{"compound": "wurtzite GaN with Mg on 6.25% of the cation sites and Mo on 2.08% of the cation sites", "system": "stress-free, one quasi-random Ga44Mg3MoN48 cell, single domain", "method": "r²SCAN+rVV10", "remark": "not checked against measurements", "elastic constant C11 [GPa]": 342, "elastic constant C12 [GPa]": 133, "elastic constant C13 [GPa]": 98, "elastic constant C33 [GPa]": 363, "elastic constant C44 [GPa]": 91}